Simulation summary

| Compound | Method | Size of the barrier's strain [%] |
|---|---|---|
| cation-first MgCd₃S₃Te/Ga₃InAs₄ interface with Ga₃InAs₄ under −1.5% strain | PBEsol | 4.61 |
| cation-first In₂PSb/GaSb interface with GaSb under +0.1% strain | PBEsol | 1.30 |
| InP on Ge at +1% strain, cation first | PBEsol | 2.49 |
| anion-first Al₄AsSb₃-on-In₂PAs heterojunction at a strain of −1% | PBEsol | 1.90 |
| cation-first In₄P₃As/Ga₃InAs₃Sb interface with Ga₃InAs₃Sb under +0.5% strain | PBEsol | 0.377 |
| AlGaP2 on Si at +1.4% strain, anion first | PBEsol | 1.03 |
| AlGaAsSb/Ge (cation-first stacking, ε_Ge = −1%) | PBEsol | 4.80 |
| cation-first InAs/Ga₂AsSb interface with Ga₂AsSb under +0.5% strain | PBEsol | 2.82 |
| cation-first InP/SiGe interface with SiGe under −1% strain | PBEsol | 6.45 |
| cation-first AlGaP₂/GaAs interface with GaAs under −1% strain | PBEsol | 2.74 |
| Mg2Cd2Se3Te on In2PAs at −0.6% strain, cation first, with As–Be pairs | PBEsol | 2.88 |
| GaIn3As4 on Ga3InAs2Sb2 at +0.8% strain, cation first | PBEsol | 0.969 |